ZrO2 in P42/nmc, Bi substitutional on Zr, sublattice concentration 1/8 by PBE (remark: doubtful: it includes the strain energy of another functional's geometry) -> substitution energy 7.92 eV
Ga3InP4 in Cm by PET-OMAD-S (machine-learned potential) -> V/N 21.4 Å3/atom
WC-type NbN, neutral N monovacancy, 36-atom simulation cell, N-rich chemical potentials by PET-MAD-S 1.6 (machine-learned potential) -> formation enthalpy 3.47 eV
W2CoAl5 in P4/mmm, Cd substitutional on Al (next to 8 Al and 4 W), sublattice concentration 1/20 by LDA (remark: doubtful: it includes the strain energy of another functional's geometry) -> substitution energy 1.30 eV
α-quartz GeO2 in P3221, (0001) surface, 5.7 Å film by PBEsol -> theoretical Eg 2.10 eV; vs experimental value: bulk GeO2 (hexagonal, quartz type, P3121): band gap = 6.6 eV
Cu2MnSn in Cmcm, (001) surface, 6.5 Å film by r²SCAN -> total magnetic moment per atom 1.05 μB per atom
Mg6AlSn in P-6m2, Ag substituting for Mg (site 2 of 2), 1 in 18 by SevenNet-0 (machine-learned potential) -> substitution energy -0.23 eV
K3ZnHg2Sb3 in R32 by PET-OMat-S (machine-learned potential) -> modulus of rigidity (Hill average) 12.57 GPa, aggregate Young's modulus Y (VRH) 31.46 GPa, highest Γ-point phonon frequency of the simulation cell 184.6 1/cm, mixing enthalpy with respect to P-6m2 KHgSb and P-6m2 KZnSb 2.740 meV atom⁻¹, νH 0.251, polycrystalline P-wave velocity 2.766 km s⁻¹
TaNbW2C4 in P3m1, neutral Nb antisite on the Ta site, 32-atom supercell, elemental reference states by PBEsol -> formation enthalpy 0.02 eV
Ba2LaTaO6 in C2/m, (010) facet, 9.2 Å thick film by HSE06@PBE -> theoretical Eg 3.63 eV
H2CoO2 in C2/m by LDA+U -> largest local spin magnetic moment μ_spin 2.529 μ_B
beta-GaN, (110) facet, 9.6 Å thick film by PBEsol -> E_surf 1.94 J m⁻²
Si8Ge7S in Cm, dopant pair: middle by PBE (remark: doubtful: it includes the strain energy of another functional's geometry) -> pair interaction energy E_int (negative values indicate attraction) 0.117 eV
RuIr in P-6m2, (11-20) surface, 6.8 Å film by PBEsol -> density of states N(E) averaged over approximately EF ± 0.2 eV 1.409 states/eV per atom
half-Heusler YNiBi in F-43m, (110) surface, 13.5 Å film by PBEsol -> E_surf 1.29 J m⁻²
ferroelectric LiNbO3 in R3c, neutral O interstitial, 40-atom cell, from the pure elements by MACE-MPA-0 (machine-learned potential) -> formation enthalpy 1.45 eV
InGaAl2P4 in Cm, (010) surface, 7.9 Å film by PBEsol -> electron affinity χ 4.11 eV
Ta4Zn5 in I4/mmm by PBE -> unit cell dimension a 9.212 angstrom, length of lattice vector c 3.479 angstrom
ordered Mg0.5Zn0.5Se in P3m1, neutral Zn monovacancy, referenced to the elemental phases, 36 atoms per supercell, biaxial ε∥ = -0.8% in (0001) by PBEsol -> formation enthalpy 3.62 eV
In2SiS in R3m by LDA -> density of states N(E) averaged over approximately EF ± 0.4 eV 0.201 states/eV per atom
Sr2MnSnO6 in P-3m1 by PBEsol+U -> largest local spin magnetic moment μ_spin 2.892 μ_B
CoNi2TeO6 in R3, neutral Te-on-Ni antisite (site 1 of 2), 40-atom cell by PBE (remark: doubtful: the moment doesn't fit the electron count, so bands are partly filled on this k-mesh) -> net μ_spin per cell 12.46 μ_B, largest local spin magnetic moment μ_spin 2.414 μ_B
hexagonal Gd2O3 in P-3m1, (0001) surface, 11.9 Å film by PBE -> VBM depth below vacuum 5.86 eV
CdHgZr2P3Cl3 in Cm by PET-OMAD-S (machine-learned potential) (remark: doubtful: it includes the strain energy of another functional's geometry) -> heat of formation -0.70 eV/atom